Calculated properties

Task: estimate the PBE0-D3(BJ) result for the gas-phase reaction B(iBu)Cl2 → BHCl2 + Me2C=CH2 (remark: not checked against measurements).
Answer: enthalpy of reaction at 298 K 135.0 kJ/mol and reaction entropy change at 298 K, 1 bar 162 J/(mol K)

Q: What does RPBE//r2SCAN+rVV10 give for the reaction O-SiH2(NEt2)* + H → O-SiH(NEt2)* + H2 (hydrogen abstraction by a radical; following O-H* + SiH2(NEt2)2 → O-SiH2(NEt2)* + HNEt2; the grafted Si is bonded to one O of the surface) on α-cristobalite SiO2(101) surface with a single-silanol density of 4.9 nm⁻² (surface cell area 1.63 nm²) (remark: not checked against measurements)?
A: The ΔE_ads before reaction (negative if bound) is 0.09 eV, the overall reaction energy, from separated reactants to separated products is -0.70 eV, the ΔE_rxn from the separated reactants to the adsorbed products, prior to desorption is -0.67 eV and the energy cost of desorbing the gaseous product from the surface is -0.03 eV.

Q: What does PBEsol ΔSCF on r2SCAN+rVV10 geometries give for a C atom (in C5H16NSi2; bonded to 3 H and Si; one of 5 alike) of reacted SiMe3(NHSiMe3) (split into C5H16NSi2 (on Ru) and CH3 (on Ru)) on bare Ru(0001) (coverage 0.99 per nm²) (remark: its lab check passed, but had no case like this; other products may be lower)?
A: The C 1s XPS peak position on a Fermi-referenced binding-energy scale calibrated with one measured line is 283.92 eV.

Q: What does r2SCAN give for zinc at the Σ17 (410)[001] symmetric tilt boundary in face-centered cubic copper (solute coverage of one atom per 0.79 nm²) (remark: only its sign was checked against measurements)?
A: The Rice-Wang embrittlement energy per solute atom, signed negative for embrittlers and positive for cohesion enhancers, solute not redistributed after cleavage is -0.08 eV and the change in work of separation per area, solute retained at the site exposed by cleavage is -0.02 J/m^2.

Q: What does PBE0-D3(BJ)//ωB97X-D3(BJ) give for the gas-phase ion-pair formation e⁻ + GaH2(NEtMe) → GaH2⁻ + NEtMe⁺ (rearranged) + e⁻ (remark: not checked against measurements)?
A: The thermochemical threshold at 0 K is 7.41 eV.

Q: What does HSE06 give for a pair made of a substitutional Al atom and a substitutional Ga atom in diamond cubic silicon (Fd-3m) (charge -1, spin 1/2, about C3v symmetry, nucleus: Si with 4 Si at 2.35 to 2.36 Å, 6.09 Å from the atom with the most spin, mean of 3 alike) (remark: the isotropic part lacks core polarization)?
A: The isotropic HFCC of ²⁹Si is -14.9 MHz and the anisotropic part b of the silicon-29 hyperfine interaction (where A∥ = a + 2b) is -3.35 MHz.

Q: What does RPBE//rev-vdW-DF2 give for CH2CCH* → CH2CC* + H* on Al/Ir-terminated IrAl(110) (remark: not checked against measurements)?
A: The ΔE of reaction with adsorbates at infinite separation is 0.61 eV.

Task: estimate the HSE06 ΔSCF on r2SCAN+rVV10 geometries result for a surface F atom (bonded to 2 Al; 0.1 Å above the adsorbate-free surface's top heavy atom) beside intact adsorbed TaCl5 on amorphous Al2O3 with 7.2 F atoms/nm² (surface coverage 0.90 nm⁻²) (remark: its lab check passed, but had no case like this; one small patch, and a learned potential made the glass; the surface is metastable, as it has a lower form; a bond of the surface opens).
Answer: EB(F 1s) (adsorbate-free surface E_vac = 0, calibrated to one experimental line) 692.84 eV

Task: estimate the PBEsol on rescaled r2SCAN geometries result for a free-standing [100] NW (diameter 1.47 nm) of RuAl (ruthenium aluminide) (Pm-3m) (38 atoms/cell, cell formula Al19Ru19) (remark: this method missed its lab check on elements' work functions).
Answer: Φ 4.36 eV

Q: What does RPBE//rev-vdW-DF2 give for an adlayer of Me-amd on Al-terminated θ-CuAl2(001) (1.46 nm² cell, Me-amd: N,N'-dimethylacetamidinate) (remark: not checked against measurements; the surface itself rearranges)?
A: The coverage-dependent average formation energy per adsorbate, θ = 4.1 nm⁻², relative to CH4, NH3 and H2 in the gas phase is 5.65 eV.

Task: estimate the PBE0-D3(BJ)//ωB97X-D3(BJ) result for NClBr2 → NClBr + Br (gas phase) (remark: not checked against measurements).
Answer: bond strength (BDE, 0 K) 1.00 eV

Task: estimate the HSE06 on r2SCAN geometries result for an O atom (neighbours Ga at 1.85 Å (which has 3 O), Zn at 2.11 Å (5 O), Zn at 2.15 Å (5 O), In at 2.30 Å (5 O); 2.78 Å from the defect) at an O vacancy (charge +1; the missing O was bonded to 2 In, 1 Ga and 1 Zn; nearest metals Ga at 1.8 Å, Zn at 1.9 Å, In at 2.7 Å, In at 2.8 Å and Zn at 3.3 Å) in amorphous In-Ga-Zn oxide (In:Ga:Zn = 2:1:2) (remark: not checked against measurements; a learned potential made the glass; this form is never the stable one in HSE06).
Answer: oxygen-17 isotropic hyperfine coupling (HFC) -34.3 MHz, smallest-magnitude ¹⁷O A-tensor principal component -25.7 MHz, intermediate-magnitude principal value of the ¹⁷O hyperfine tensor -25.8 MHz and principal ¹⁷O HFCC (largest in magnitude) -51.6 MHz

Task: estimate the r2SCAN+rVV10 result for perovskite-phase BaTiO3 with Ca occupying 1 of the Ba sites in 8 formula units (fully optimized at 0 GPa, R3m space group) (remark: not checked against measurements; functionals give different space groups).
Answer: maximum O displacement from the ideal position 0.06 Å

Q: What does r2SCAN give for a self-supporting film (orientation (100), thickness 1.1 nm) of Mo (molybdenum) (Im-3m) (thickness of 7 atomic planes) (remark: not checked against measurements; magnetic here, unlike the bulk, perhaps spuriously)?
A: The per-atom excess energy E_exc vs. bulk (0 K) is 0.628 eV atom⁻¹ and the effective surface energy γ_eff at 0 K (excess energy per nominal area) is 3.54 J/m^2.

Q: What does r2SCAN give for the 24 Zn atoms in low-density amorphous structure of InGaZnO4 at 5.24 grams per cubic centimetre (pristine structure from quench run 1) (remark: not checked against measurements; a learned potential made the glass)?
A: The standard deviation of the initial-state Zn 1s core-level shift across atoms is 0.32 eV, the most negative deviation of the initial-state zinc 1s binding energy from its mean is -0.45 eV and the most positive initial-state Zn 1s chemical shift from the average binding energy of these zinc atoms is 0.65 eV.

Q: What does r2SCAN-D4//ωB97X-D3(BJ) give for gaseous TaS⁺ (triplet, cation of: tantalum monosulfide) (remark: the singlet is spin-contaminated, so the true gap is probably about twice this; a ground state's spin is unsure)?
A: The ΔE_elec(singlet − triplet) is 0.14 eV.